Computed values

Task: estimate the r²SCAN result for Sc8PdAg2 [C2/m].
Answer: atomic volume 21.8 Å^3/atom

Q: What does r²SCAN give for trigonal Rb₃HgPd₂F₉ [P-3m1, trigonal]?
A: The atomic volume is 16.8 Å^3/atom.

Q: What does r2SCAN+rVV10 give for monoclinic HfTaTe₄ [P2/m, monoclinic]?
A: The atomic volume is 29.5 Å^3/atom.

Task: estimate the r²SCAN result for tetragonal ScIn₂Ga [P4/mmm, tetragonal].
Answer: atomic volume 20.8 Å^3/atom